Compound  Symmetry  System  Functional  Density [g/cm³]  Cohesive energy [eV/atom]  States at Fermi level [per eV per atom]
Cu2S3Zn  #194  spin-paired calculation  r²SCAN  4.54  3.35  0.158